Calculated properties

Li15Al2N2 [P3m1] by DFT (r2SCAN) → cell volume per atom 18.5 Å³ per atom